In$_2$SnSe (I$\bar{4}$2d), (001) face, terminated by a half layer of In, with SnSe beneath / r2SCAN+rVV10 / average surface stress (f$_{xx}$ + f$_{yy}$)/2 (positive in tension): 0.5 N/m
α-Na$_3$AlH$_6$, (10$\bar{1}$) face, H-terminated, with H, H and Na$_3$Al beneath, from the bulk band edges / r²SCAN / E$_{vac}$ − E$_{VBM}$: 5.4 eV
BaPdTeO6 (P312), K on Ba's site / DD-RSH-CAM (remark: further charges may be stable) / (0/−) acceptor level above the valence band: 1.43 eV / (0/−) acceptor level below the conduction band: 3.49 eV
alpha-AlF$_3$, interstitial Ta / HSE06 / (4+/3+) transition level above the valence band: 3.16 eV / (4+/3+) transition level below the conduction band: 7.36 eV / (3+/2+) triple donor level above the valence band: 4.72 eV / (3+/2+) triple donor level below the conduction band: 5.80 eV / (2+/+) double donor level above the valence band: 6.12 eV / (2+/+) double donor level below the conduction band: 4.40 eV